{"formula": "orthorhombic Ag2 Cd1 Ge1 Se4", "sg": "Aem2", "xc": "GGA-PBEsol", "energy relative to the I-4 ordering [meV per atom]": 5.176}
{"formula": "orthorhombic ordered Ta0.5Nb0.5P", "sg": "Imm2", "xc": "AM05", "remark": "doubtful: it includes the strain energy of another functional's geometry", "enthalpy of formation [eV atom⁻¹]": -1.06}
{"formula": "orthorhombic Mo2 Nb1 S8 Ta1", "sg": "Imm2", "xc": "PBE+D3(BJ)", "cell volume per atom [Å^3/atom]": 18.0}
{"formula": "tetragonal As1 Ca2 Hg2 Sb1", "sg": "P4mm", "xc": "PET-OMAD-S (machine-learned potential)", "cell volume per atom [Å^3/atom]": 29.7}